- SrMnSb2 (space group P4/nmm), (101) surface, 12.2 Å film: DFT (r2SCAN) (remark: not the ground state; doubtful: it includes the strain energy of another functional's geometry) specific surface energy 0.8 J/m²
- Mn3Fe2Co2 (space group R3m), (11-20) surface, 6.0 Å film: MACE-MPA-0 (machine-learned potential) specific surface energy 2.6 J/m²
- Ti4ZnGeC2 (space group P-6m2, No. 187), (11-20) surface plane, 4.6 Å film: hybrid DFT (HSE06) (remark: doubtful: it includes the strain energy of another functional's geometry) specific surface energy 2.4 J/m²
- Nb2Ru3Al (space group P4/mmm, No. 123), (110) surface plane, 4.4 Å film: MACE-MPA-0 (machine-learned potential) specific surface energy 1.9 J/m²
- Hf2NbVN4 (space group Cm), (010) surface, 6.2 Å film: DFT (r2SCAN) specific surface energy 2.7 J/m²
- Pb6Se5Te (space group C2/m, No. 12), (010) surface plane, 13.1 Å film: HISS (remark: doubtful: it includes the strain energy of another functional's geometry) specific surface energy 0.3 J/m²
- CoCu2 (space group P-6m2, No. 187), (11-20) surface plane, 4.9 Å film: HSEsol (remark: doubtful: it includes the strain energy of another functional's geometry) specific surface energy 1.9 J/m²
- InGaTe2 (space group I4/mcm, No. 140), (101) surface plane, 5.2 Å film: DFT-PBEsol specific surface energy 0.2 J/m²
- La3Ag2Al4 (space group C2/m), (110) surface, 8.5 Å film: SevenNet-l3i5 (machine-learned potential) specific surface energy 0.7 J/m²
- AuAsO3 (space group C2/m, No. 12), (100) surface plane, 4.8 Å film: DFT (r2SCAN) specific surface energy 0.5 J/m²
- MgHgZnS3 (space group Imm2, No. 44), (010) surface plane, 6.0 Å film: DFT-PBEsol specific surface energy 0.5 J/m²
- SrMgGe (space group Pnma, No. 62), (100) surface plane, 11.6 Å film: DFT (r2SCAN) specific surface energy 1.1 J/m²
- MgZn2-type BaMg2, (10-10) surface plane, 5.7 Å film: DFT (LDA) (remark: doubtful: it includes the strain energy of another functional's geometry) specific surface energy 0.7 J/m²
- Sr2Ti2As2OF2 (space group I4/mmm, No. 139), (100) surface plane, 8.0 Å film: PET-OMat-S (machine-learned potential) specific surface energy 0.9 J/m²
- LuAgSn (space group P63mc), (10-10) surface, 8.0 Å film: optB88-vdW (remark: doubtful: it includes the strain energy of another functional's geometry) specific surface energy 1.2 J/m²
- Nb2Te3 (space group C2/m, No. 12), (010) surface plane, 7.3 Å film: DFT (r2SCAN) (remark: doubtful: it includes the strain energy of another functional's geometry) specific surface energy 0.7 J/m²